Calculated properties

the reaction AlH2Br* → AlH2* + Br* on Mo(110); harmonic transition-state theory on rev-vdW-DF2 (remark: this method missed its lab check on barriers; only an estimate, as no saddle converged); log10 of the forward rate constant in s⁻¹ (200 °C) 12.5; log10 of the forward rate constant in s⁻¹ (300 °C) 12.8; log10 of the forward rate constant in s⁻¹ (400 °C) 12.9; log10 of the backward rate constant in s⁻¹ (300 °C, per site at unit coverages) 8.7; log10 of the reaction probability per collision from the gas (300 °C) 0.0
dissociation of adsorbed SiHOC(CH3)(CHC(CH3)(O)) into acac* and SiH* on Ru(10-15), acac: acetylacetonate; harmonic transition-state theory on RPBE//rev-vdW-DF2 (remark: a bond is so stretched that an adsorbate may be little more than its pieces; the saddle has no imaginary mode on a rigid slab; a lower path, on which other bonds change too, may exist; the barrier may be far too high, as the path may not begin at the reactant's lowest pose; the saddle is mainly another motion than the bond's breaking); log10 of the forward rate constant in s⁻¹ (200 °C) 1.4; log10 of the forward rate constant in s⁻¹ (300 °C) 3.5; log10 of the forward rate constant in s⁻¹ (400 °C) 4.9
elementary step cyclo[CH2CH2CH2CH2CH2CH2CH2CH]* → cyclo[CH2CH2CH2CH2CH2CH2CHCH]* + H* on the Rh(211) surface; harmonic transition-state theory on optB88-vdW//rev-vdW-DF2 (remark: the same calculation in rev-vdW-DF2 missed its lab check on barriers); log10 of the forward rate constant in s⁻¹ (200 °C) 12.5; log10 of the forward rate constant in s⁻¹ (300 °C) 12.5; log10 of the forward rate constant in s⁻¹ (400 °C) 12.6; log10 of the backward rate constant in s⁻¹ (300 °C, per site at unit coverages) 6.7
*(CH3)2NNH2 → *CH3N(CH2)NH2 + *H over Ir(111); harmonic transition-state theory on rev-vdW-DF2 (remark: this method missed its lab check on barriers); log10 of the forward rate constant in s⁻¹ (200 °C) 7.0; log10 of the forward rate constant in s⁻¹ (300 °C) 8.1; log10 of the forward rate constant in s⁻¹ (400 °C) 8.9; log10 of the backward rate constant in s⁻¹ (300 °C, per site at unit coverages) 3.9; log10 of the reaction probability per collision from the gas (300 °C) 0.0
loss of a C atom from COH* to the W(110) surface, leaving OH* + C*; harmonic transition-state theory on r2SCAN+rVV10//rev-vdW-DF2 (remark: the same calculation in rev-vdW-DF2 missed its lab check on barriers); log10 of the forward rate constant in s⁻¹ (200 °C) 4.8; log10 of the forward rate constant in s⁻¹ (300 °C) 6.2; log10 of the forward rate constant in s⁻¹ (400 °C) 7.1; log10 of the backward rate constant in s⁻¹ (300 °C, per site at unit coverages) -6.4
reaction TiCpCl* → TiCl* + (Cp)* on Al-terminated γ-TiAl(110); harmonic transition-state theory on optB88-vdW//rev-vdW-DF2 (remark: the same calculation in rev-vdW-DF2 missed its lab check on barriers; the saddle has no imaginary mode on a rigid slab); log10 of the forward rate constant in s⁻¹ (200 °C) -4.4; log10 of the forward rate constant in s⁻¹ (300 °C) -1.2; log10 of the forward rate constant in s⁻¹ (400 °C) 1.0; log10 of the backward rate constant in s⁻¹ (300 °C, per site at unit coverages) 9.6
dissociation of adsorbed (CH3)3CNH2 into adsorbed (CH3)3CNH and H on Mo/N-terminated β-Mo2N(001); harmonic transition-state theory on rev-vdW-DF2 (remark: this method missed its lab check on barriers); log10 of the forward rate constant in s⁻¹ (200 °C) 3.9; log10 of the forward rate constant in s⁻¹ (300 °C) 5.4; log10 of the forward rate constant in s⁻¹ (400 °C) 6.5; log10 of the backward rate constant in s⁻¹ (300 °C, per site at unit coverages) 2.3; log10 of the reaction probability per collision from the gas (300 °C) 0.0
dissociation of adsorbed HF into adsorbed F and H on Si-terminated tetragonal MoSi2(112); harmonic transition-state theory on rev-vdW-DF2 (remark: this method missed its lab check on barriers; the surface itself rearranges); log10 of the forward rate constant in s⁻¹ (200 °C) 9.0; log10 of the forward rate constant in s⁻¹ (300 °C) 9.4; log10 of the forward rate constant in s⁻¹ (400 °C) 9.7; log10 of the backward rate constant in s⁻¹ (300 °C, per site at unit coverages) -6.7; log10 of the reaction probability per collision from the gas (300 °C) -2.3
the reaction Al(CH3)* + H* → Al* + CH4* on Al-terminated RuAl(100); harmonic transition-state theory on r2SCAN+rVV10//rev-vdW-DF2 (remark: the same calculation in rev-vdW-DF2 missed its lab check on barriers; a lower minimum lies just before the saddle); log10 of the forward rate constant in s⁻¹ (200 °C, per site at unit coverages) -1.4; log10 of the forward rate constant in s⁻¹ (300 °C, per site at unit coverages) 1.2; log10 of the forward rate constant in s⁻¹ (400 °C, per site at unit coverages) 3.0
reaction Ti(N(CH3)2)Cl* → TiCl* + N(CH3)2* on Si-terminated C49-TiSi2(021) (axes a < c < b); harmonic transition-state theory on optB88-vdW//rev-vdW-DF2 (remark: the same calculation in rev-vdW-DF2 missed its lab check on barriers); log10 of the forward rate constant in s⁻¹ (200 °C) 10.4; log10 of the forward rate constant in s⁻¹ (300 °C) 10.9; log10 of the forward rate constant in s⁻¹ (400 °C) 11.2; log10 of the backward rate constant in s⁻¹ (300 °C, per site at unit coverages) 9.4
*SiCl2CH3 → *CH3 + *SiCl2 on the Si-terminated (112) facet of tetragonal-phase WSi2; harmonic transition-state theory on rev-vdW-DF2 (remark: this method missed its lab check on barriers; only an estimate, as no saddle converged); log10 of the forward rate constant in s⁻¹ (200 °C) 1.9; log10 of the forward rate constant in s⁻¹ (300 °C) 3.7; log10 of the forward rate constant in s⁻¹ (400 °C) 5.0; log10 of the backward rate constant in s⁻¹ (300 °C, per site at unit coverages) 1.8